DFT results

crystal; space group; case; theory; result
ordered Hf0.25Ti0.75O2; C222, no. 21; -; PBEsol; "lattice constant a 5.400 Å; lattice constant b 9.845 Å; lattice constant c 5.407 Å"
Cd2SSe; R-3m; Br substituting for Se, 25% Br; PBE; "lattice constant a 3.987 Å; lattice constant c 19.61 Å; mean distance from the doped site to its 6 nearest neighbours 2.955 Å; change in volume per atom 2.025 %"
TiSn2SSe5; Cm, no. 8; -; PBE+D3(BJ); "lattice constant a 13.31 Å; lattice constant b 3.695 Å; lattice constant c 8.868 Å; density 5.562 g/cm³; mean distance to the nearest neighbour 2.601 Å; β of the conventional cell 102.8 °"
tetragonal SrHfO3; -; Pb(Sr) defect, 1 out of 8; PBE; "lattice constant a 5.795 Å; lattice constant c 8.353 Å; mean distance from the doped site to its 8 nearest neighbours 2.812 Å; change in volume per atom 0.240 %"
CdHgPI; Pmm2; Al substituting for Hg, 25% Al; PBEsol; "lattice constant a 4.419 Å; lattice constant b 4.458 Å; lattice constant c 6.298 Å; mean distance from the doped site to its 2 nearest neighbours 2.361 Å; change in volume per atom -1.357 %"
NbMoS2Se2; P-6m2, no. 187; -; PBE+D3(BJ); "lattice constant a 3.290 Å; lattice constant c 12.22 Å"
NbMoSe3Te; P3m1, no. 156; -; r2SCAN+rVV10; "lattice constant a 3.444 Å; lattice constant c 13.23 Å"
HfZr3CN3; R3m, no. 160; -; r2SCAN; "lattice constant a 3.253 Å; lattice constant c 31.93 Å"
ordered GaP0.5Sb0.5; Pmn21, no. 31; -; PBE; "lattice constant a 4.127 Å; lattice constant b 7.176 Å; lattice constant c 6.777 Å; density 4.835 g/cm³; mean distance to the nearest neighbour 2.457 Å; shortest distance between two atoms 2.378 Å"
SiSn; Pmma; -; PBEsol; "lattice constant a 4.169 Å; lattice constant b 4.248 Å; lattice constant c 6.025 Å; density 4.570 g/cm³; mean distance to the nearest neighbour 2.511 Å; shortest distance between two atoms other than H 2.430 Å"
alpha-CuInSe2; -; Cd(In) defect, 1 out of 8; r2SCAN; "lattice constant a 5.785 Å; lattice constant c 11.72 Å; mean distance from the doped site to its 4 nearest neighbours 2.642 Å; change in volume per atom -0.288 %"
ordered Si0.25Ge0.75O2; Immm, no. 71; B(Ge) defect (site 1 of 2), 16.7% B-doped; PBEsol; "lattice constant a 5.615 Å; lattice constant b 6.145 Å; lattice constant c 6.239 Å; mean distance from the doped site to its 6 nearest neighbours 1.983 Å; change in volume per atom -0.581 %"
InGaO3; P63/mmc, no. 194; Sn(Ga) defect, 1 out of 6; PBE; "lattice constant a 3.408 Å; lattice constant c 12.31 Å; mean distance from the doped site to its 5 nearest neighbours 2.062 Å; change in volume per atom 3.420 %"
TaWTe4; P-6m2, no. 187; Sb(Te) defect (next to 3 Ta), 25% Sb-doped; rev-vdW-DF2; "lattice constant a 3.464 Å; lattice constant c 15.15 Å; mean distance from the doped site to its 3 nearest neighbours 2.977 Å; change in volume per atom -0.890 %"
TiHf2C2N; I4mm, no. 107; -; PBEsol; "lattice constant a 3.169 Å; lattice constant c 13.49 Å"
Fe3Sn; P63/mmc; Ge substituting for Sn, 1 in 6; PBEsol; "lattice constant a 5.294 Å; lattice constant c 4.247 Å; mean distance from the doped site to its 12 nearest neighbours 2.612 Å; change in volume per atom -2.244 %"